Within r2SCAN on HSE06 geometries, the Li<sub>i</sub>-Li<sub>Ga</sub> complex in alpha-GaN (charge 0, spin 1/2, about Cs symmetry, nucleus: Ga with 4 N at 1.93 to 1.96 Å, 1.94 Å from the atom with the most spin) (remark: the isotropic part lacks core polarization; in a test radical the isotropic part was over 25% off the all-electron value) is found to have an A<sub>iso</sub>(⁶⁹Ga) of -83.8 MHz and a dipolar hyperfine coupling T(⁶⁹Ga) (A∥ = A<sub>iso</sub> + 2T) of -1.94 MHz.